Simulation summary

1. amorphous oxide of In and Zn in the atomic ratio 1:2, O atom (bonded to 3 In and 1 Zn; 2.86 Å from the defect) at interstitial H (charge +1; as a hydroxyl; nearest metals Zn at 2.3 Å, Zn at 2.4 Å, Zn at 2.5 Å, In at 2.6 Å and Zn at 2.7 Å): HSE06 on r2SCAN geometries (remark: such values missed their lab check; a learned potential made the glass; includes a lasting rearrangement of the glass) ¹⁷O quadrupolar coupling constant C_Q -2.70 MHz